Computed values

hexagonal niobium nitride in P-6m2, Li impurity, rich limits set by the pure elements or spontaneous vacancies, ignoring other compounds / optB86b-vdW on r²SCAN geometries (remark: the same calculation in r2SCAN missed its lab check) / equilibrium activation energy Q for diffusion via Nb vacancies in the Nb-rich limit, measured from its lowest-energy site: 5.35 eV / equilibrium activation energy Q for diffusion via Nb vacancies in the N-rich limit, measured from its lowest-energy site: 2.68 eV
MgZnO2 (Pmc2₁) with 3.12% Sb on the Zn site, 6.6×10²⁰ Sb atoms/cm³, ordered alloy, periodic array of neutral dopants, at the undoped r2SCAN lattice, site symmetry m, no spin-orbit coupling / TASK on r²SCAN geometries (remark: not checked against measurements; another form is close in energy, and other methods may prefer it) / v_doped/v_undoped (band velocity at the Fermi surface, supercell folding corrected): 0.83 / unfolded spectral weight at the Fermi wave vector k_F: 80 % / contribution of antimony orbitals to the band on the Fermi surface (FS): 9.2 % / Fermi-surface band character from the original atom on the dopant site, before substitution: 1.1 %
wurtzite gallium nitride, F-Mn pair (F_{i}–Mn_{Ga}), charge +2, spin 1/2, about Cs symmetry, nucleus: N with 1 Mn at 1.56 Å and 1 Ga at 2.03 Å, 1.56 Å from the atom with the most spin / HSE06 (remark: may be spin-contaminated) / ¹⁴N principal hyperfine coupling constant (smallest in magnitude): -2.40 MHz / ¹⁴N principal hyperfine coupling constant (middle by magnitude): -6.71 MHz / A(¹⁴N) principal value (largest in magnitude): -67.8 MHz / core polarisation term of the ¹⁴N isotropic HFCC: 30.6 MHz
the gas-phase oxidative addition Ru(cod)(CO)2 + CH3CH2I → Ru(C2H5)(cod)I(CO)2, cod: 1,5-cyclooctadiene / ωB97M-V//ωB97X-D3(BJ) (remark: this method missed its lab check on activation energies; backside and radical paths weren't searched) / ΔH‡ (298 K, singlet path, vs. separated reactants): 60.9 kJ mol⁻¹